Calculations on a (101̄2) slab of Hf₃SiN₂ (space group P6₃/mmc) with PBEsol yield a work function Φ of 3.7 eV. Calculations on a (101̄) slab of NaCdGe (space group P2₁/c) with r2SCAN yield a work function Φ of 3.6 eV. With r2SCAN, we obtain for a (010) slab of GdNiGa₂ (space group Cmcm) a work function Φ of 2.8 eV. Calculations on a (010) slab of MnFe₅Al₆ (space group Cmmm) with r2SCAN yield a work function Φ of 4.6 eV. With r²SCAN+rVV10, we obtain for a (001) slab of Cu₃Ag (space group P4/nmm) a work function Φ of 4.4 eV. With r2SCAN, we obtain for the (100) surface of UNi4Cu (space group F-43m) a work function Φ of 4.5 eV. Calculations on the (112) surface of Lu2Ni2Al (space group Immm) (no spin) with r²SCAN+rVV10 yield a work function Φ of 3.9 eV. With r2SCAN, we obtain for a (101) slab of Mg₃Mn₄Si₄ (space group Immm) a work function Φ of 3.9 eV. With r2SCAN, we obtain for a (010) slab of HfZrIr (space group Pnma) a work function Φ of 4.0 eV. Calculations on a (100) slab of Pd₄Te (space group Fdd2) with r2SCAN yield a work function Φ of 4.8 eV. Calculations on a (110) slab of Ti₃Ga₂N (space group P4₁32) with r2SCAN yield a work function Φ of 4.0 eV. Calculations on the (231) surface of Nb5Pd4P4 (space group I4/m) with r2SCAN yield a work function Φ of 4.4 eV. With r2SCAN, we obtain for a (110) slab of MnIrAl₂ (space group P4/mmm) a work function Φ of 4.7 eV. Calculations on a (101̄2) slab of CeAl₂Ge₂ (space group P3̄m1) with r²SCAN+rVV10 yield a work function Φ of 4.1 eV. Calculations on a (011̄2) slab of Zr₅Sn₂C₃ (space group R3̄m) with r2SCAN yield a work function Φ of 3.7 eV. With r2SCAN, we obtain for a (112) slab of La₃Pt₄Zn₇ (space group C2/m) a work function Φ of 3.5 eV.